Simulation summary

Calculations on the V_Si (q = 0) defect (site 1 of 3) in trigonal Si6GeC5 (P31m) (36-atom cell, from the pure elements) with MACE-MPA-0+D3(BJ) (machine-learned potential) yield an E_form of 1.32 eV.
Calculations on a neutral Si vacancy (4-fold site) in RuPdSi4 (R-3m) (24-atom cell) with r²SCAN yield an average outward displacement of the defect's nearest neighbors of 0.013 Å and a maximum atomic displacement in the host lattice of 0.515 Å.
With PBEsol, we obtain for the (11-20) surface of AlB2P3 (P3m1) (5.1 Å film) (remark: doubtful: it includes the strain energy of another functional's geometry) a surface energy per unit area of 1.18 J m⁻².
With PBE+D3(BJ), we obtain for a neutral S interstitial in NbS2 (P63/mmc) (24-atom cell) (remark: doubtful) a near-Fermi-level density of states (DOS, window half-width ≈ 0.4 eV) of 0.437 states/eV per atom.